First-principles data

Sc3Y2AlN6 [C2] was studied in r²SCAN, where its directional harmonic mean hole mass ⟨1/mh*⟩⁻¹ equals 0.427 m_e, its G_VRH equals 116.8 GPa, its Young's modulus (Voigt–Reuss–Hill average) equals 286.0 GPa and its highest Γ-point phonon frequency of the simulation cell equals 644.2 cm^-1.
InAlO3 [R3c] was studied in GGA-PBEsol (remark: doubtful), where its directional harmonic mean hole mass ⟨1/mh*⟩⁻¹ equals 2.705 m_e.
YLuSe2F2 [R-3m, no. 166] was studied in GGA-PBE, where its directional harmonic mean hole mass ⟨1/mh*⟩⁻¹ equals 0.416 m_e, its G_VRH equals 30.80 GPa, its Young's modulus (Voigt–Reuss–Hill average) equals 80.32 GPa, its elastic tensor component C11 equals 121.6 GPa and its elastic tensor component C12 equals 43.25 GPa.
Within PBE+D3, Mg2Hg2ZnTe5 [Cm, no. 8] is found to have a directional harmonic mean hole mass ⟨1/mh*⟩⁻¹ of 0.171 m_e.
Hf2ZrS6 [C2/m, no. 12] was studied in GGA-PBEsol, where its directional harmonic mean hole mass ⟨1/mh*⟩⁻¹ equals 0.618 m_e.
Within BLYP+D3, ZnPS3 [C2/m] is found to have a directional harmonic mean hole mass ⟨1/mh*⟩⁻¹ of 0.640 m_e.
Within PBE+D3(BJ)+SOC, CsRbTeSe4 [Cm] (remark: doubtful) is found to have a directional harmonic mean hole mass ⟨1/mh*⟩⁻¹ of 0.597 m_e.
Within GLLB-SC, HfTiO4 [I-4m2] (remark: doubtful) is found to have a directional harmonic mean hole mass ⟨1/mh*⟩⁻¹ of 3.449 m_e.
Cd3Hg3Be2Zn4S12 [Cm] was studied in LDA, where its directional harmonic mean hole mass ⟨1/mh*⟩⁻¹ equals 0.290 m_e.
Within rVV10, a two-dimensional crystal of 2H-WTe2 (1 layer) is found to have a directional harmonic mean hole mass ⟨1/mh*⟩⁻¹ of 0.422 m_e.
Y2Sc2AlGaN6 [C2, no. 5] was studied in GGA-PBEsol, where its directional harmonic mean hole mass ⟨1/mh*⟩⁻¹ equals 0.436 m_e.
A two-dimensional crystal of In2SeS [P63mc, no. 186] (1 layer) was studied in rVV10, where its directional harmonic mean hole mass ⟨1/mh*⟩⁻¹ equals 3.560 m_e.
Li4CuAgAu2O4 [Fmm2, no. 42] was studied in GGA-PBEsol (remark: doubtful), where its directional harmonic mean hole mass ⟨1/mh*⟩⁻¹ equals 2.707 m_e.
A two-dimensional crystal of BiSb3Se2Te4 [Cm, no. 8] (1 layer) was studied in PBE+D3(BJ) (remark: doubtful), where its directional harmonic mean hole mass ⟨1/mh*⟩⁻¹ equals 0.243 m_e.
A two-dimensional crystal of InGa3Se4 [Cm, no. 8] (2 layers) was studied in PBE+D3(BJ), where its directional harmonic mean hole mass ⟨1/mh*⟩⁻¹ equals 1.825 m_e.
Al2PAs [R3m] was studied in PBEsol+D3(BJ), where its directional harmonic mean hole mass ⟨1/mh*⟩⁻¹ equals 0.275 m_e.
Within r²SCAN+D3(BJ), InB3N4 [P-43m, no. 215] is found to have a directional harmonic mean hole mass ⟨1/mh*⟩⁻¹ of 0.944 m_e.
Within GGA-PBE, TiSnSi2O8 [P3m1, no. 156] (remark: doubtful) is found to have a directional harmonic mean hole mass ⟨1/mh*⟩⁻¹ of 1.674 m_e.
Within r²SCAN+rVV10, a two-dimensional crystal of WSSe [Imm2, no. 44] (2 layers) is found to have a directional harmonic mean hole mass ⟨1/mh*⟩⁻¹ of 0.992 m_e.
Bi2InSbS2Te4 [Pm, no. 6] was studied in LDA (remark: doubtful: the gap is so narrow that the bands may be inverted), where its directional harmonic mean hole mass ⟨1/mh*⟩⁻¹ equals 0.189 m_e.
matlockite-type BaFCl was studied in r²SCAN (remark: doubtful), where its directional harmonic mean hole mass ⟨1/mh*⟩⁻¹ equals 1.622 m_e.
Within PBE+D3(BJ), Na5Li3F8 [I4/mmm, no. 139] is found to have a directional harmonic mean hole mass ⟨1/mh*⟩⁻¹ of 2.397 m_e.
CsBiF6 [R-3, no. 148] was studied in LDA (remark: doubtful), where its directional harmonic mean hole mass ⟨1/mh*⟩⁻¹ equals 4.880 m_e.
Within vdW-DF-cx, a two-dimensional crystal of In6Se5S [Cm, no. 8] (1 layer) (remark: doubtful) is found to have a directional harmonic mean hole mass ⟨1/mh*⟩⁻¹ of 4.746 m_e.